DFT results

We ran r2SCAN meta-GGA on ZrMgN2 (#166) and found that its mean atoms-in-molecules (AIM) basin volume for Mg is 5.0 Å³, its mean atoms-in-molecules (AIM) basin volume for Zr is 10.4 Å³ and its mean atoms-in-molecules (AIM) basin volume for N is 15.3 Å³.
We ran r²SCAN+U on BaGeMoO5 (#15) and found that its mean atoms-in-molecules (AIM) basin volume for Ba is 23.1 Å³, its mean atoms-in-molecules (AIM) basin volume for Ge is 8.0 Å³, its mean atoms-in-molecules (AIM) basin volume for Mo is 10.9 Å³ and its mean atoms-in-molecules (AIM) basin volume for O is 14.5 Å³.
When La6ZnSe5 (C2/m) is calculated with r²SCAN+rVV10, the mean atoms-in-molecules (AIM) basin volume for La is 24.0 Å³, the mean atoms-in-molecules (AIM) basin volume for Zn is 33.9 Å³ and the mean atoms-in-molecules (AIM) basin volume for Se is 33.0 Å³.
When C6H4BrNO (#14) is calculated with r²SCAN+rVV10, the mean atoms-in-molecules (AIM) basin volume for C is 9.7 Å³, the mean atoms-in-molecules (AIM) basin volume for H is 5.9 Å³, the mean atoms-in-molecules (AIM) basin volume for O is 17.5 Å³, the mean atoms-in-molecules (AIM) basin volume for N is 14.6 Å³ and the mean atoms-in-molecules (AIM) basin volume for Br is 36.1 Å³.
When Au5Ba6P (#71) is calculated with r2SCAN meta-GGA, the mean atoms-in-molecules (AIM) basin volume for Ba is 27.1 Å³, the mean atoms-in-molecules (AIM) basin volume for Au is 35.7 Å³ and the mean atoms-in-molecules (AIM) basin volume for P is 35.6 Å³.
When C24H20O4PRe (#82) is calculated with r²SCAN+rVV10, the mean atoms-in-molecules (AIM) basin volume for Re is 12.5 Å³, the mean atoms-in-molecules (AIM) basin volume for H is 6.4 Å³, the mean atoms-in-molecules (AIM) basin volume for C is 11.7 Å³, the mean atoms-in-molecules (AIM) basin volume for P is 6.3 Å³ and the mean atoms-in-molecules (AIM) basin volume for O is 19.4 Å³.
When Ni2CuAgF8 (#65) is calculated with r²SCAN+U, the mean atoms-in-molecules (AIM) basin volume for Ag is 14.9 Å³, the mean atoms-in-molecules (AIM) basin volume for Cu is 8.5 Å³, the mean atoms-in-molecules (AIM) basin volume for Ni is 9.1 Å³ and the mean atoms-in-molecules (AIM) basin volume for F is 12.9 Å³.
When FePd5Au4 (P4/mmm) is calculated with r2SCAN meta-GGA, the mean atoms-in-molecules (AIM) basin volume for Fe is 10.4 Å³, the mean atoms-in-molecules (AIM) basin volume for Pd is 15.5 Å³ and the mean atoms-in-molecules (AIM) basin volume for Au is 17.4 Å³.
When ordered Mg0.5Zn1.5Zr (#123) is calculated with r2SCAN meta-GGA, the mean atoms-in-molecules (AIM) basin volume for Mg is 6.3 Å³, the mean atoms-in-molecules (AIM) basin volume for Zr is 16.9 Å³ and the mean atoms-in-molecules (AIM) basin volume for Zn is 22.6 Å³.
When MnNd4OSe6 (#186) is calculated with r2SCAN meta-GGA, the mean atoms-in-molecules (AIM) basin volume for Nd is 19.0 Å³, the mean atoms-in-molecules (AIM) basin volume for Mn is 12.8 Å³, the mean atoms-in-molecules (AIM) basin volume for O is 13.7 Å³ and the mean atoms-in-molecules (AIM) basin volume for Se is 30.2 Å³.
When Zn10ScLa (#47) is calculated with r2SCAN meta-GGA, the mean atoms-in-molecules (AIM) basin volume for La is 22.5 Å³, the mean atoms-in-molecules (AIM) basin volume for Sc is 13.2 Å³ and the mean atoms-in-molecules (AIM) basin volume for Zn is 16.5 Å³.
We ran r2SCAN meta-GGA on Zn2MnSc3 (#123) and found that its mean atoms-in-molecules (AIM) basin volume for Sc is 12.6 Å³, its mean atoms-in-molecules (AIM) basin volume for Mn is 25.4 Å³ and its mean atoms-in-molecules (AIM) basin volume for Zn is 24.8 Å³.
When Ti4GaAlO2 (P-6m2) is calculated with r2SCAN meta-GGA, the mean atoms-in-molecules (AIM) basin volume for Ti is 10.9 Å³, the mean atoms-in-molecules (AIM) basin volume for Ga is 19.1 Å³, the mean atoms-in-molecules (AIM) basin volume for Al is 18.9 Å³ and the mean atoms-in-molecules (AIM) basin volume for O is 10.1 Å³.
We ran r2SCAN meta-GGA on La7Y (P-6m2) and found that its mean atoms-in-molecules (AIM) basin volume for La is 38.3 Å³ and its mean atoms-in-molecules (AIM) basin volume for Y is 35.6 Å³.
We ran r2SCAN meta-GGA on As2O5 (P41212) and found that its mean atoms-in-molecules (AIM) basin volume for As is 6.5 Å³ and its mean atoms-in-molecules (AIM) basin volume for O is 13.9 Å³.
When TaLa6O12 (#148) is calculated with r2SCAN meta-GGA, the mean atoms-in-molecules (AIM) basin volume for La is 18.7 Å³, the mean atoms-in-molecules (AIM) basin volume for Ta is 9.4 Å³ and the mean atoms-in-molecules (AIM) basin volume for O is 15.3 Å³.
When Ag2Au2Al (Cmc21) is calculated with r2SCAN meta-GGA, the mean atoms-in-molecules (AIM) basin volume for Ag is 17.0 Å³, the mean atoms-in-molecules (AIM) basin volume for Au is 22.4 Å³ and the mean atoms-in-molecules (AIM) basin volume for Al is 7.9 Å³.
We ran r2SCAN meta-GGA on AuSr2N (#63) and found that its mean atoms-in-molecules (AIM) basin volume for Sr is 19.4 Å³, its mean atoms-in-molecules (AIM) basin volume for Au is 34.1 Å³ and its mean atoms-in-molecules (AIM) basin volume for N is 21.1 Å³.
When AlIr4Ti3 (#51) is calculated with r2SCAN meta-GGA, the mean atoms-in-molecules (AIM) basin volume for Ti is 8.7 Å³, the mean atoms-in-molecules (AIM) basin volume for Ir is 21.4 Å³ and the mean atoms-in-molecules (AIM) basin volume for Al is 5.3 Å³.
We ran r²SCAN+rVV10 on ZnCeCsS3 (#63) and found that its mean atoms-in-molecules (AIM) basin volume for Cs is 37.8 Å³, its mean atoms-in-molecules (AIM) basin volume for Ce is 20.0 Å³, its mean atoms-in-molecules (AIM) basin volume for Zn is 13.5 Å³ and its mean atoms-in-molecules (AIM) basin volume for S is 33.4 Å³.
We ran r2SCAN meta-GGA on Ag4SiSe4 (Cm) and found that its mean atoms-in-molecules (AIM) basin volume for Ag is 20.2 Å³, its mean atoms-in-molecules (AIM) basin volume for Si is 8.5 Å³ and its mean atoms-in-molecules (AIM) basin volume for Se is 29.1 Å³.
We ran r2SCAN meta-GGA on Nb4FeSe8 (#194) and found that its mean atoms-in-molecules (AIM) basin volume for Fe is 11.5 Å³, its mean atoms-in-molecules (AIM) basin volume for Nb is 14.3 Å³ and its mean atoms-in-molecules (AIM) basin volume for Se is 25.3 Å³.
When Pd4MnTe (#12) is calculated with r2SCAN meta-GGA, the mean atoms-in-molecules (AIM) basin volume for Mn is 11.4 Å³, the mean atoms-in-molecules (AIM) basin volume for Pd is 16.6 Å³ and the mean atoms-in-molecules (AIM) basin volume for Te is 19.0 Å³.
When Hf2Ce5O12 (#12) is calculated with r²SCAN+U, the mean atoms-in-molecules (AIM) basin volume for Ce is 17.8 Å³, the mean atoms-in-molecules (AIM) basin volume for Hf is 9.8 Å³ and the mean atoms-in-molecules (AIM) basin volume for O is 15.0 Å³.
We ran r2SCAN meta-GGA on Au2Zn (P63/mmc) and found that its mean atoms-in-molecules (AIM) basin volume for Au is 19.0 Å³ and its mean atoms-in-molecules (AIM) basin volume for Zn is 11.2 Å³.
We ran r2SCAN meta-GGA on AlAg2PdSc4 (#166) and found that its mean atoms-in-molecules (AIM) basin volume for Sc is 11.9 Å³, its mean atoms-in-molecules (AIM) basin volume for Pd is 28.6 Å³, its mean atoms-in-molecules (AIM) basin volume for Ag is 26.6 Å³ and its mean atoms-in-molecules (AIM) basin volume for Al is 25.1 Å³.
When Ga2CuLa8 (#12) is calculated with r2SCAN meta-GGA, the mean atoms-in-molecules (AIM) basin volume for La is 29.9 Å³, the mean atoms-in-molecules (AIM) basin volume for Cu is 28.4 Å³ and the mean atoms-in-molecules (AIM) basin volume for Ga is 32.9 Å³.
We ran r2SCAN meta-GGA on Al2NbZr3 (#164) and found that its mean atoms-in-molecules (AIM) basin volume for Zr is 17.4 Å³, its mean atoms-in-molecules (AIM) basin volume for Nb is 21.9 Å³ and its mean atoms-in-molecules (AIM) basin volume for Al is 22.0 Å³.
When ordered Sr0.25Ca0.75Au (#123) is calculated with r2SCAN meta-GGA, the mean atoms-in-molecules (AIM) basin volume for Sr is 18.6 Å³, the mean atoms-in-molecules (AIM) basin volume for Ca is 14.0 Å³ and the mean atoms-in-molecules (AIM) basin volume for Au is 33.9 Å³.
When C26H22Ag2F14O4S2 (#2) is calculated with r²SCAN+rVV10, the mean atoms-in-molecules (AIM) basin volume for Ag is 19.3 Å³, the mean atoms-in-molecules (AIM) basin volume for H is 6.4 Å³, the mean atoms-in-molecules (AIM) basin volume for C is 8.5 Å³, the mean atoms-in-molecules (AIM) basin volume for O is 15.2 Å³, the mean atoms-in-molecules (AIM) basin volume for S is 19.4 Å³ and the mean atoms-in-molecules (AIM) basin volume for F is 14.9 Å³.
We ran r2SCAN meta-GGA on Pd2La4N (#12) and found that its mean atoms-in-molecules (AIM) basin volume for La is 25.3 Å³, its mean atoms-in-molecules (AIM) basin volume for Pd is 29.9 Å³ and its mean atoms-in-molecules (AIM) basin volume for N is 15.8 Å³.
When C11H13F3O7 (#4) is calculated with r²SCAN+rVV10, the mean atoms-in-molecules (AIM) basin volume for C is 6.5 Å³, the mean atoms-in-molecules (AIM) basin volume for H is 6.1 Å³, the mean atoms-in-molecules (AIM) basin volume for O is 15.8 Å³ and the mean atoms-in-molecules (AIM) basin volume for F is 15.4 Å³.